Computed values

ZnTe (space group P6422), C substituting for Zn, 1 in 12 by DD-r2SCANH => calculated widest gap near the Fermi level 1.171 eV, calculated gap between filled and empty levels 1.171 eV [observed: undoped ZnTe (F-43m): band gap 2.2 eV (approximate)]
Sc2VO5 (space group I-4, No. 82), Sb_V (4-fold site), 1 out of 5 by DFT-HSE06 (remark: doubtful) => calculated widest gap near the Fermi level 1.760 eV
Cs2KIrH6 (space group Fm-3m, No. 225), K_Cs⁰, supercell size: 40 atoms by RS-DDH => calculated widest gap near the Fermi level 4.889 eV, calculated gap between filled and empty levels 4.889 eV
Cs2PbCl2At2 (space group I4/mmm, No. 139), V_Pb⁰, supercell size: 35 atoms by DFT-HSE06 => calculated widest gap near the Fermi level 3.386 eV, calculated gap between filled and empty levels 0.089 eV, largest spin moment on one atom 0.141 μB
La2FeAlO6 (space group C2/m, No. 12), Zn_Al, 1 out of 4 by DFT-HSE06 (remark: not the ground state) => calculated widest gap near the Fermi level 1.999 eV, calculated gap between filled and empty levels 0.000 eV, net spin moment of the cell 19 μB, largest spin moment on one atom 4.099 μB
MgCrF6 (space group P312, No. 149), V_F⁰, supercell size: 24 atoms by DFT-HSE06 (remark: doubtful) => calculated widest gap near the Fermi level 1.899 eV
Pb3S2Se (space group Cm, No. 8), V_Pb⁰ (site 4 of 6), supercell size: 36 atoms by DFT-HSE06 => calculated widest gap near the Fermi level 0.951 eV, calculated gap between filled and empty levels 0.000 eV
dicalcium stannate (space group Pbam, No. 55), Zr_Ca, 1 out of 8 by DFT-PBEsol => calculated widest gap near the Fermi level 1.746 eV, calculated gap between filled and empty levels 0.471 eV [observed: undoped Ca2SnO4 (Pbam): band gap 5.05 eV]
rock-salt CaO (space group Fm-3m), In substituting for Ca, 1 in 27 by DFT-HSE06 => calculated widest gap near the Fermi level 3.231 eV, calculated gap between filled and empty levels 1.069 eV, net spin moment of the cell 1 μB, largest spin moment on one atom 0.280 μB [observed: undoped CaO (rocksalt, Fm-3m): band gap 6.9 eV]
HfCrRuAl (space group F-43m) by CAM-B3LYP => calculated widest gap near the Fermi level 2.789 eV, calculated gap between filled and empty levels 2.789 eV, largest spin moment on one atom 3.504 μB
ferrous sulphate (space group Pnma, No. 62), Al_Fe, 1 out of 8 by DFT-HSE06 (remark: doubtful) => calculated widest gap near the Fermi level 2.294 eV
PtS2O8 (space group C2/m, No. 12), V_O⁰ (site 3 of 3), supercell size: 33 atoms by r2SCAN+rVV10 => calculated widest gap near the Fermi level 2.113 eV, calculated gap between filled and empty levels 2.113 eV
Cs4FeO3 (space group P-1) by GW (G0W0@r2SCAN) => calculated widest gap near the Fermi level 1.429 eV, calculated gap between filled and empty levels 1.429 eV
GaSF, ultrathin sheet by AM05 => calculated widest gap near the Fermi level 3.632 eV, calculated gap between filled and empty levels 3.632 eV
Na4UO5 (space group I4/m, No. 87), Nb_U, 1 out of 4 by DD-RSH-CAM => calculated widest gap near the Fermi level 3.573 eV, calculated gap between filled and empty levels 2.476 eV, net spin moment of the cell 1 μB, largest spin moment on one atom 0.299 μB
Ga7P5Sb2 (space group Cm, No. 8), Zn_Ga (site 3 of 7), 1 out of 21 by r2SCAN0 => calculated widest gap near the Fermi level 0.714 eV, calculated gap between filled and empty levels 0.000 eV